First-principles data

α-cristobalite SiO2(101) with single silanols (one OH per surface Si) at 4.9 per nm², reaction O-H* + Mo(NMe2)4 → O-Mo(NMe2)3* + HNMe2 (first ligand exchange), slab model with a 1.63 nm² lateral cell by r2SCAN+rVV10 (remark: not checked against measurements; a structure isn't fully relaxed) -> reaction energy (from the separated reactants to the separated products) -0.59 eV